Calculated properties

ScMnNiP2 (I-4m2) was studied in r²SCAN, where its Mn NQCC (absolute value) equals 12.7 MHz, its highest ν_NQR(Mn) equals 3.82 MHz, its V_zz at the Ni nucleus equals 0.87 ×10²¹ V/m², its quadrupole asymmetry parameter for nickel equals 0.00, its Ni NQCC (absolute value) equals 3.42 MHz and its highest ν_NQR(Ni) equals 1.71 MHz. Within r²SCAN, BaPdPtIn2 (No. 129) is found to have a Pd NQCC (absolute value) of 136 MHz and a highest ν_NQR(Pd) of 40.7 MHz. Within r²SCAN, SrScIn2 (P4/mmm) is found to have a Sr NQCC (absolute value) of 10.8 MHz, a highest ν_NQR(Sr) of 1.80 MHz, a V_zz at the In nucleus of -13.7 ×10²¹ V/m², a quadrupole asymmetry parameter for indium of 0.32, an In NQCC (absolute value) of 256 MHz and a highest ν_NQR(In) of 42.3 MHz. Within r²SCAN+U, LiMnF4 (P21/c) is found to have a Mn NQCC (absolute value) of 24.2 MHz and a highest ν_NQR(Mn) of 7.24 MHz. CrSbSe3 (No. 62) was studied in r²SCAN+rVV10, where its Sb NQCC (absolute value) equals 239 MHz and its highest ν_NQR(Sb) equals 71.3 MHz. Ca2NiAu3Al4 (No. 115) was studied in r²SCAN, where its Ni NQCC (absolute value) equals 1.45 MHz and its highest ν_NQR(Ni) equals 0.723 MHz. CsK2(O2)3 (No. 191) was studied in r²SCAN, where its K NQCC (absolute value) equals 0.283 MHz, its highest ν_NQR(K) equals 0.143 MHz, its V_zz at the O nucleus equals -24.9 ×10²¹ V/m², its quadrupole asymmetry parameter for oxygen equals 0.82, its O NQCC (absolute value) equals 15.4 MHz and its highest ν_NQR(O) equals 4.20 MHz. Within r²SCAN, BaSr2RuO5 (No. 71) is found to have a Sr NQCC (absolute value) of 46.6 MHz, a highest ν_NQR(Sr) of 7.67 MHz, a V_zz at the Ru nucleus of -9.89 ×10²¹ V/m², a quadrupole asymmetry parameter for ruthenium of 0.39, a Ru NQCC (absolute value) of 110 MHz and a highest ν_NQR(Ru) of 32.1 MHz. InAs (No. 136) was studied in r²SCAN+rVV10, where its As NQCC (absolute value) equals 6.86 MHz and its highest ν_NQR(As) equals 3.69 MHz. Within r²SCAN, La4OS4Cl2 (No. 36) is found to have a Cl NQCC (absolute value) of 4.04 MHz and a highest ν_NQR(Cl) of 2.04 MHz. C8H16N2O6S (No. 15) was studied in r²SCAN+rVV10, where its S NQCC (absolute value) equals 26.3 MHz and its highest ν_NQR(S) equals 13.7 MHz. Within r²SCAN, TaCrPd6 (No. 123) is found to have a Cr NQCC (absolute value) of 7.15 MHz and a highest ν_NQR(Cr) of 3.57 MHz. Within r²SCAN, BaSi6ON8 (No. 44) is found to have an O NQCC (absolute value) of 5.05 MHz and a highest ν_NQR(O) of 1.45 MHz. MnCo2CuN (No. 123) was studied in r²SCAN, where its Co NQCC (absolute value) equals 51.1 MHz, its highest ν_NQR(Co) equals 10.4 MHz, its V_zz at the Cu nucleus equals 0.22 ×10²¹ V/m², its quadrupole asymmetry parameter for copper equals 0.00, its Cu NQCC (absolute value) equals 1.16 MHz and its highest ν_NQR(Cu) equals 0.579 MHz. Within r²SCAN, ScPd2Sb (Pmmn) is found to have a Pd NQCC (absolute value) of 43.5 MHz, a highest ν_NQR(Pd) of 12.6 MHz, a V_zz at the Sb nucleus of -17.9 ×10²¹ V/m², a quadrupole asymmetry parameter for antimony of 0.15, a Sb NQCC (absolute value) of 235 MHz and a highest ν_NQR(Sb) of 70.3 MHz. ZrTaRh2 (No. 38) was studied in r²SCAN, where its Ta NQCC (absolute value) equals 276 MHz and its highest ν_NQR(Ta) equals 55.4 MHz. SrCo(CO3)2 (No. 2) was studied in r²SCAN+U, where its Co NQCC (absolute value) equals 96.9 MHz, its highest ν_NQR(Co) equals 20.8 MHz, its V_zz at the C nucleus equals 2.99 ×10²¹ V/m² and its quadrupole asymmetry parameter for carbon equals 0.01. MoMnAs2 (No. 31) was studied in r²SCAN, where its Mn NQCC (absolute value) equals 15.0 MHz and its highest ν_NQR(Mn) equals 4.39 MHz. CaLa2NiPt8 (No. 166) was studied in r²SCAN, where its Ni NQCC (absolute value) equals 5.49 MHz and its highest ν_NQR(Ni) equals 2.75 MHz. Within r²SCAN+rVV10, C12H14N2NiO4 (No. 15) is found to have a Ni NQCC (absolute value) of 4.53 MHz and a highest ν_NQR(Ni) of 2.27 MHz. SrCuPuO5 (No. 15) was studied in r²SCAN+U, where its Cu NQCC (absolute value) equals 53.1 MHz and its highest ν_NQR(Cu) equals 26.8 MHz. HfZrNi2Cu2In2 (No. 115) was studied in r²SCAN, where its Zr NQCC (absolute value) equals 1.50 MHz, its highest ν_NQR(Zr) equals 0.450 MHz, its V_zz at the Ni nucleus equals 0.25 ×10²¹ V/m², its quadrupole asymmetry parameter for nickel equals 0.86, its Ni NQCC (absolute value) equals 0.980 MHz and its highest ν_NQR(Ni) equals 0.547 MHz. SrCeTi2O6 (No. 121) was studied in r²SCAN+U, where its Ti NQCC (absolute value) equals 3.95 MHz and its highest ν_NQR(Ti) equals 0.847 MHz. Within r²SCAN, ordered Hf0.5Zr0.5Nb7 (No. 65) is found to have a Zr NQCC (absolute value) of 5.35 MHz and a highest ν_NQR(Zr) of 1.60 MHz. K2CoWO2(PO4)2 (No. 92) was studied in r²SCAN+U, where its Co NQCC (absolute value) equals 96.3 MHz, its highest ν_NQR(Co) equals 20.6 MHz, its V_zz at the W nucleus equals 23.8 ×10²¹ V/m², its quadrupole asymmetry parameter for tungsten equals 0.72, its V_zz at the P nucleus equals 3.25 ×10²¹ V/m² and its quadrupole asymmetry parameter for phosphorus equals 0.83. La3Pd3Te4 (No. 220) was studied in r²SCAN+rVV10, where its Pd NQCC (absolute value) equals 44.8 MHz, its highest ν_NQR(Pd) equals 13.5 MHz, its V_zz at the Te nucleus equals -17.6 ×10²¹ V/m² and its quadrupole asymmetry parameter for tellurium equals 0.00. KLaCr2O8 (No. 14) was studied in r²SCAN, where its La NQCC (absolute value) equals 54.7 MHz and its highest ν_NQR(La) equals 11.1 MHz. Cs2NbI5Br (No. 107) was studied in r²SCAN+rVV10, where its Nb NQCC (absolute value) equals 71.1 MHz, its highest ν_NQR(Nb) equals 11.8 MHz, its V_zz at the Br nucleus equals 12.9 ×10²¹ V/m², its quadrupole asymmetry parameter for bromine equals 0.00, its Br NQCC (absolute value) equals 96.0 MHz and its highest ν_NQR(Br) equals 48.0 MHz. ScTiAg (No. 63) was studied in r²SCAN, where its Ti NQCC (absolute value) equals 17.6 MHz, its highest ν_NQR(Ti) equals 3.76 MHz, its V_zz at the Ag nucleus equals -3.81 ×10²¹ V/m² and its quadrupole asymmetry parameter for silver equals 0.84. Within r²SCAN, SrPdSbO6 (No. 149) is found to have a Sb NQCC (absolute value) of 69.4 MHz, a highest ν_NQR(Sb) of 20.8 MHz, a V_zz at the O nucleus of 9.33 ×10²¹ V/m², a quadrupole asymmetry parameter for oxygen of 0.86, an O NQCC (absolute value) of 5.77 MHz and a highest ν_NQR(O) of 1.56 MHz. Within r²SCAN, BaMnPdAs2 (No. 119) is found to have a Mn NQCC (absolute value) of 19.5 MHz, a highest ν_NQR(Mn) of 5.60 MHz, a V_zz at the As nucleus of -8.50 ×10²¹ V/m², a quadrupole asymmetry parameter for arsenic of 0.46, an As NQCC (absolute value) of 63.9 MHz and a highest ν_NQR(As) of 33.1 MHz. CaNi2Al3 (No. 63) was studied in r²SCAN, where its Ni NQCC (absolute value) equals 10.6 MHz and its highest ν_NQR(Ni) equals 5.63 MHz.